Computed values

At the r2SCAN level, substitutional Nb on the Hf site (NbHf) (6-fold site) in Hf3Si2 [P4/mbm, tetragonal] (4.17% Nb doping) shows a lattice parameter a of 6.993 angstrom, a lattice parameter c of 3.645 angstrom, a mean dopant-site bond length (CN = 6) of 2.734 angstrom and a lattice volume change on a per-atom basis of -0.619 %.
According to r²SCAN+D3(BJ), an isolated sheet of V2PtTe6 has a near-Fermi-level density of states (DOS, window half-width ≈ 0.4 eV) of 0.446 states/eV per atom, a spin polarisation in the vicinity of the Fermi level of 45.42 % and a maximum local spin moment of 1.697 μB.
At the r²SCAN+SOC level, a neutral Ti vacancy (VTi) (site 2 of 5) in Ti7HfC2N2 [Pmm2, orthorhombic] (36-atom simulation cell) shows a near-Fermi-level density of states (DOS, window half-width ≈ 0.4 eV) of 0.609 states/eV per atom.
At the MS-B86bl level, Sb4AsPTeS3 [Cm] (remark: doubtful: it includes the strain energy of another functional's geometry) shows a heat of formation of -0.04 eV/atom.